Computed values

compound & symmetry & system & functional & remark & enthalpy of formation [eV atom⁻¹] \\
\hline
W₂GeSiO₈ & C2/m, #12 & - & DFT-PBEsol & - & -2.07 \\
SrCaF4 & R-3m & - & PET-MAD-S 1.6 (machine-learned potential) & - & -4.26 \\
Sn₂SSe₃ & - & two-dimensional (2D) nanosheet & MS2 & doubtful: it includes the strain energy of another functional's geometry & -0.42 \\
TaLaO₄ & Cmc2₁, #36 & - & SevenNet-l3i5 (machine-learned potential) & - & -3.24 \\
2H-SiGe & - & - & MS2 & doubtful: it includes the strain energy of another functional's geometry & 0.06 \\
Co₂BiTiO₆ & R3, #146 & - & DFT-PBEsol & - & -1.62 \\
B3NPAs & P3m1 & - & DFT-r2SCAN & - & -0.12 \\
Ni₃Pd & Cmmm, #65 & - & MACE-MPA-0 (machine-learned potential) & - & 0.06 \\